Simulation summary

Q: What does rev-vdW-DF2//r2SCAN+rVV10 give for Mo(CO)6 adsorbed on a full inhibitor layer of butylamine (bound by BuNH2 + OH* → C4H10N* + H2O; 3.6 per nm²) on amorphous Al$_{2}$O$_{3}$ film surface with an areal OH density of 7.2/nm² (1.11 nm² surface unit cell) (remark: not checked against measurements; one patch of a glass that a learned potential made; the slab has a lower form)?
A: The molecular adsorption energy, E(surface + molecule) − E(surface) − E(molecule) is -0.30 eV.

Q: What does rev-vdW-DF2//r2SCAN+rVV10 give for MoCl5 adsorbed on a full inhibitor layer of acetic acid (bound by AcOH + OH* → C2H3O2* + H2O; 6.7 per nm²) on amorphous HfO$_{2}$ film surface with an areal OH density of 6.7/nm² (1.19 nm² surface unit cell) (remark: not checked against measurements; one patch of a glass that a learned potential made)?
A: The molecular adsorption energy, E(surface + molecule) − E(surface) − E(molecule) is -1.18 eV.

Q: What does optB88-vdW//r2SCAN+rVV10 give for HfCl4 adsorbed on a full inhibitor layer of (dimethylamino)dimethyl(octyl)silane (bound by SiMe2(nOct)(NMe2) → SiC11H26N* + CH3*; 1.3 per nm²), less one molecule per cell, on W (110), bare (1.48 nm² surface unit cell) (remark: not checked against measurements)?
A: The molecular adsorption energy, E(surface + molecule) − E(surface) − E(molecule) is -2.26 eV.

Q: What does r2SCAN+rVV10 give for trimethylaluminium adsorbed on a-Si$_{3}$N$_{4}$ with 4.3 NH$_{2}$/nm² and 4.3 NH/nm² (1.16 nm² surface unit cell) (remark: not checked against measurements; one patch of a glass that a learned potential made; the slab has a lower form)?
A: The molecular adsorption energy, E(surface + molecule) − E(surface) − E(molecule) is -1.66 eV.

Task: estimate the r2SCAN+rVV10 result for tricarbonyl(trimethylenemethane)ruthenium adsorbed on a full inhibitor layer of pivalic acid (bound by tBuCOOH → C5H9O2* + ½ H2; 3.4 per nm²) on Cu (111), bare (1.48 nm² surface unit cell) (remark: not checked against measurements).
Answer: molecular adsorption energy, E(surface + molecule) − E(surface) − E(molecule) -0.46 eV

Task: estimate the r2SCAN+rVV10 result for bis(ethylcyclopentadienyl)ruthenium adsorbed on a full inhibitor layer of butyltrihydroxysilane (bound by Si(nBu)(OH)3 + H* → SiC4H11O2* + H2O; 2.8 per nm²) on amorphous SiO$_{2}$ film surface with an areal OH density of 4.1/nm² (1.45 nm² surface unit cell) (remark: not checked against measurements; one patch of a glass that a learned potential made; the slab has a lower form).
Answer: molecular adsorption energy, E(surface + molecule) − E(surface) − E(molecule) -0.88 eV

Q: What does r2SCAN+rVV10 give for tricarbonyl(trimethylenemethane)ruthenium adsorbed on a full inhibitor layer of 1,3-dimethylimidazol-2-ylidene (bound by IMe → C5H7N2* + ½ H2; 3.8 per nm²) on Ru (0001), bare (1.57 nm² surface unit cell) (remark: not checked against measurements)?
A: The molecular adsorption energy, E(surface + molecule) − E(surface) − E(molecule) is -0.54 eV.

Q: What does optB88-vdW//r2SCAN+rVV10 give for tricarbonyl(trimethylenemethane)ruthenium adsorbed on a full inhibitor layer of aniline (bound by aniline → C6H6N* + ½ H2; 4.5 per nm²), less one molecule per cell, on bare TiN(100) (1.78 nm² cell) (remark: not checked against measurements)?
A: The molecular adsorption energy, E(surface + molecule) − E(surface) − E(molecule) is -0.57 eV.

Task: estimate the rev-vdW-DF2//r2SCAN+rVV10 result for Mo(CO)6 adsorbed on a full inhibitor layer of ethanethiol (bound by EtSH → C2H5S* + ½ H2; 5.9 per nm²), less one molecule per cell, on bare Mo(110) (1.54 nm² cell) (remark: not checked against measurements).
Answer: molecular adsorption energy, E(surface + molecule) − E(surface) − E(molecule) -0.08 eV

Task: estimate the r2SCAN+rVV10 result for MoCl5 adsorbed on a full inhibitor layer of aniline (bound by aniline + OH* → C6H6N* + H2O; 3.6 per nm²) on model of the native oxide film on cobalt, wurtzite CoO(0001) with bridging OH at a surface density of 5.7 nm⁻² (1.40 nm² surface unit cell) (remark: not checked against measurements; includes a rearrangement of the surface; it binds more strongly between the inhibitors; the adsorbed precursor is ionized, so this holds only at about one per cell).
Answer: molecular adsorption energy, E(surface + molecule) − E(surface) − E(molecule) -1.87 eV